DFT results

Calculations on Li3Ti3Ta2Co5Ge5 [C2, #5] with Boltzmann transport at a constant relaxation time (r2SCAN's bands fitted to HSE06's, with spin-orbit coupling) yield a hole conductivity effective mass at p = 10²¹ cm⁻³ and 600 K of 2.92 m0, a S (p-type, 10²¹ cm⁻³, 600 K, constant τ) of 209 μV/K, a ratio of the maximum n-type power factor along the best axis to the worst-axis power factor at the same carrier concentration and 600 K of 4.1, a ratio of the maximum p-type power factor along the best axis to the worst-axis power factor at the same carrier concentration and 600 K of 2.1, a complexity factor N_v*K* for n-type doping of 10²¹ carriers/cm³ at 600 K of 1.0 and a N_v*K* at 600 K for a hole density of 10²¹ cm⁻³ of 2.4.
With HSE06, we obtain for BeSe [P63/mmc] a calculated E_g^dir of 3.26 eV, a calculated density of 5.00 g/cm³ and a signed distance to the hull of all other phases (positive above) of 545 meV atom⁻¹. Experimentally, BeSe (sphalerite, F-43m) has a density of 4.315 g/cm³. Experimentally, BeSe (zincblende, F-43m) has a smallest direct gap of 5.5 eV (direct gap at zone centre).